Simulation summary

r²SCAN+SOC gives electron carriers in Hg2SO4 in #13 a maximum PF/τ at room temperature of 3.1 ×10¹⁰ W/(m K² s), a maximum PF/τ at 600 K of 8.4 ×10¹⁰ W/(m K² s) and a maximum PF/τ at 900 K of 15 ×10¹⁰ W/(m K² s).